{"compound": "TiZrO4", "space_group": "P-42_1m, No. 113", "system": "(1 0 0) slab, film 4.7 angstroms in thickness", "method": "HSE12", "electron affinity (EA) [eV]": 3.39}